First-principles data

We ran DFT (r2SCAN) on a (10-10) slab of Mg2Co3Ga (#194) (4.2 Å thick) and found that its electron work function is 3.45 eV.

We ran DFT (PBEsol) on a (100) slab of Nb4VGe3 (#140) (10.0 Å thick) and found that its electron work function is 4.34 eV.

We ran DFT (r2SCAN) on the (110) surface of SrCa2Al (P4/mmm) (8.0 Å film) and found that its electron work function is 2.85 eV.

When the (110) surface of Hf3Zn2 (P4/mmm) (9.1 Å film) is calculated with hybrid DFT (HSE06), the electron work function is 4.28 eV.

We ran MS-B86bl on a (110) slab of MgZrRhIn (#216) (4.6 Å thick) and found that its electron work function is 3.74 eV.

When the (001) surface of ZrTiGe (I4/mmm) (7.4 Å film) is calculated with DFT (r2SCAN), the electron work function is 3.18 eV.

When a (10-10) slab of Ta4Nb5 (#164) (4.0 Å thick) is calculated with r2SCAN+SOC, the electron work function is 3.94 eV.

When the (11-20) surface of HfZrCSb (P-3m1) (8.5 Å film) is calculated with HSE12s, the electron work function is 3.97 eV.